First-principles data

intermetallic FeMn3Ni3 in R3m; PBEsol; volume per atom: 10 A^3/atom
intermetallic VFeCoGa in P4/nmm; r2SCAN (remark: doubtful: the cells may be in different spin or electronic states, so their differences needn't come from the stated change); density ρ: 8.173 g/cm^3; mean nearest-neighbour (NN) spacing: 2.472 Å